r2SCAN run on Al15Ge16SbO48 in P312 finished: net spin moment = 0.00 μB/atom
r²SCANh run on α-PbO2-type tin dioxide finished: net spin moment = 0.00 μB/atom
PBEsol run on Ti8C5 in R-3m finished: net spin moment = 0.00 μB/atom
r²SCAN+rVV10 run on AgPd2Se4 in P2/m finished: net spin moment = 0.00 μB/atom
r2SCAN run on TbMn4Al8 in I4/mmm (remark: 4f moments left out) finished: net spin moment = 0.00 μB/atom
r2SCAN run on Pd4Sn in Cmmm finished: net spin moment = 0.00 μB/atom
r2SCAN run on RaSrTa4N8 in P-31m finished: net spin moment = 0.00 μB/atom
r2SCAN run on G-phase Ti6Ni16Ge7 finished: net spin moment = 0.00 μB/atom
r²SCAN+rVV10 run on Ba2Ga3Ge in Pmm2 finished: net spin moment = 0.00 μB/atom
r²SCAN+U run on InMoO4 in Cmmm (remark: the magnetic order is undecided) finished: net spin moment = 0.17 μB/atom
r²SCANh run on Sn8Nb7O24(AsO4) in Cm finished: net spin moment = 0.00 μB/atom
r2SCAN run on Ca16Al24Cr3O60(SeO4) in I-4 finished: net spin moment = 0.00 μB/atom
r2SCAN run on Ag2HgGeTe4 in I-4 finished: net spin moment = 0.00 μB/atom
r2SCAN run on TlLa7Nb24O72 in Cm finished: net spin moment = 0.00 μB/atom
r2SCAN run on LiY16Si31 in Fmm2 finished: net spin moment = 0.00 μB/atom
r²SCAN+rVV10 run on NaTe in Pbcn finished: net spin moment = 0.00 μB/atom